Within DFT-LDA, Al3Fe5 [Im-3m] ((001) biaxial strain, ε = -1%) is found to have an electronic density of states near the Fermi level (within about 0.2 eV) of 0.920 states/eV per atom, a spin polarization P close to the Fermi level of -38.86 %, a maximum site-projected spin moment of 2.045 μB, a magnetocrystalline anisotropy energy (MAE, easy axis positive) of -0.008 meV/atom, an E_MCA/V (easy axis positive) of -0.121 MJ/m³ and an orbital moment m_orb of the most strongly magnetic element of 0.029 μB.